{"compound": "AuPAs", "space_group": "P2₁3", "method": "GGA-PBEsol", "K0 [GPa]": 117}